tetragonal CaPd<sub>3</sub> (space group I4/mmm, No. 139); r2SCAN meta-GGA; unscreened Drude plasma energy: 3.76 eV; minimum Drude plasma frequency over polarization directions: 2.74 eV; lowest plasmon excitation energy: 8.75 eV; α<sub>s</sub> (opaque sample): 46 %; daylight transmittance of a 10 nm film: 27 %; hyperbolic bandwidth: 0.00 eV
cubic MoSi (space group P2<sub>1</sub>3, No. 198); r2SCAN meta-GGA; unscreened Drude plasma energy: 3.85 eV; lowest plasmon excitation energy: 21.70 eV; α<sub>s</sub> (opaque sample): 46 %; daylight transmittance of a 10 nm film: 29 %; mean imaginary part of the interband dielectric function from 800 to 2500 nm: 36
orthorhombic Fe<sub>2</sub>PtAu (space group Pmmm, No. 47); r2SCAN meta-GGA; unscreened Drude plasma energy: 6.35 eV; minimum Drude plasma frequency over polarization directions: 5.87 eV; localized surface plasmon resonance quality factor −ε<sub>1</sub>/ε<sub>2</sub> at 633 nm: 0.27; α<sub>s</sub> (opaque sample): 36 %; daylight transmittance of a 10 nm film: 22 %; hyperbolic bandwidth: 0.00 eV
monoclinic Li<sub>2</sub>SbSe<sub>3</sub> (space group C2/m, No. 12); r2SCAN meta-GGA; unscreened Drude plasma energy: 2.35 eV; minimum Drude plasma frequency over polarization directions: 2.11 eV; lowest plasmon excitation energy: 6.23 eV; α<sub>s</sub> (opaque sample): 70 %; daylight transmittance of a 10 nm film: 64 %; hyperbolic bandwidth: 0.00 eV
tetragonal Ta<sub>5</sub>Mn<sub>4</sub>Rh (space group P4/mmm, No. 123); r2SCAN meta-GGA; unscreened Drude plasma energy: 3.48 eV; minimum Drude plasma frequency over polarization directions: 2.52 eV; lowest plasmon excitation energy: 22.38 eV; α<sub>s</sub> (opaque sample): 43 %; daylight transmittance of a 10 nm film: 13 %; hyperbolic bandwidth: 0.00 eV
orthorhombic Ca<sub>3</sub>Pd<sub>3</sub>Au (space group Cmcm, No. 63); r2SCAN meta-GGA; unscreened Drude plasma energy: 3.41 eV; minimum Drude plasma frequency over polarization directions: 3.27 eV; lowest plasmon excitation energy: 9.04 eV; localized surface plasmon resonance quality factor −ε<sub>1</sub>/ε<sub>2</sub> at 633 nm: 0.30; α<sub>s</sub> (opaque sample): 43 %; daylight transmittance of a 10 nm film: 39 %
orthorhombic La<sub>2</sub>Cu<sub>3</sub>Ge<sub>5</sub> (space group Ibam, No. 72); r2SCAN meta-GGA; unscreened Drude plasma energy: 4.40 eV; minimum Drude plasma frequency over polarization directions: 3.13 eV; lowest plasmon excitation energy: 14.76 eV; localized surface plasmon resonance quality factor −ε<sub>1</sub>/ε<sub>2</sub> at 633 nm: 0.11; α<sub>s</sub> (opaque sample): 38 %; daylight transmittance of a 10 nm film: 19 %
Sc7Ir2Te2 (space group Imm2); r2SCAN meta-GGA; unscreened Drude plasma energy: 1.40 eV; minimum Drude plasma frequency over polarization directions: 0.58 eV; lowest plasmon excitation energy: 14.89 eV; α<sub>s</sub> (opaque sample): 52 %; daylight transmittance of a 10 nm film: 39 %; hyperbolic bandwidth: 0.00 eV
tetragonal V<sub>3</sub>MnRu<sub>2</sub> (space group P4/mmm, No. 123); r2SCAN meta-GGA; unscreened Drude plasma energy: 5.03 eV; minimum Drude plasma frequency over polarization directions: 4.17 eV; lowest plasmon excitation energy: 10.92 eV; α<sub>s</sub> (opaque sample): 38 %; daylight transmittance of a 10 nm film: 14 %; hyperbolic bandwidth: 0.00 eV
CaPd (space group Cmcm); r2SCAN meta-GGA; unscreened Drude plasma energy: 3.08 eV; minimum Drude plasma frequency over polarization directions: 2.60 eV; lowest plasmon excitation energy: 6.87 eV; localized surface plasmon resonance quality factor −ε<sub>1</sub>/ε<sub>2</sub> at 633 nm: 0.50; α<sub>s</sub> (opaque sample): 43 %; daylight transmittance of a 10 nm film: 40 %
orthorhombic Er<sub>2</sub>AlSi<sub>2</sub> (space group Immm, No. 71); r2SCAN meta-GGA; unscreened Drude plasma energy: 4.22 eV; minimum Drude plasma frequency over polarization directions: 3.22 eV; lowest plasmon excitation energy: 15.68 eV; α<sub>s</sub> (opaque sample): 48 %; daylight transmittance of a 10 nm film: 22 %; hyperbolic bandwidth: 0.00 eV
CaScPd6 (space group P4/mmm); r2SCAN meta-GGA; unscreened Drude plasma energy: 4.33 eV; minimum Drude plasma frequency over polarization directions: 4.25 eV; lowest plasmon excitation energy: 9.03 eV; α<sub>s</sub> (opaque sample): 46 %; daylight transmittance of a 10 nm film: 18 %; hyperbolic bandwidth: 0.00 eV
tetragonal MgGa<sub>2</sub>Ge (space group P4/mmm, No. 123); r2SCAN meta-GGA; unscreened Drude plasma energy: 10.24 eV; minimum Drude plasma frequency over polarization directions: 9.66 eV; lowest plasmon excitation energy: 14.19 eV; localized surface plasmon resonance quality factor −ε<sub>1</sub>/ε<sub>2</sub> at 633 nm: 1.7; α<sub>s</sub> (opaque sample): 14 %; daylight transmittance of a 10 nm film: 13 %
rhombohedral YCu<sub>2</sub>Au<sub>4</sub>Al (space group R-3m, No. 166); r2SCAN meta-GGA; unscreened Drude plasma energy: 5.90 eV; minimum Drude plasma frequency over polarization directions: 4.88 eV; lowest plasmon excitation energy: 12.27 eV; localized surface plasmon resonance quality factor −ε<sub>1</sub>/ε<sub>2</sub> at 633 nm: 1.3; α<sub>s</sub> (opaque sample): 28 %; daylight transmittance of a 10 nm film: 39 %
SrRuGa6 (space group P4/mmm); r2SCAN meta-GGA; unscreened Drude plasma energy: 4.89 eV; minimum Drude plasma frequency over polarization directions: 4.36 eV; lowest plasmon excitation energy: 13.84 eV; localized surface plasmon resonance quality factor −ε<sub>1</sub>/ε<sub>2</sub> at 633 nm: 0.55; α<sub>s</sub> (opaque sample): 36 %; daylight transmittance of a 10 nm film: 30 %
trigonal Nb<sub>10</sub>Ge<sub>6</sub>S (space group P-31m, No. 162); r2SCAN meta-GGA; unscreened Drude plasma energy: 2.80 eV; minimum Drude plasma frequency over polarization directions: 2.72 eV; lowest plasmon excitation energy: 20.44 eV; localized surface plasmon resonance quality factor −ε<sub>1</sub>/ε<sub>2</sub> at 633 nm: 0.18; α<sub>s</sub> (opaque sample): 40 %; daylight transmittance of a 10 nm film: 24 %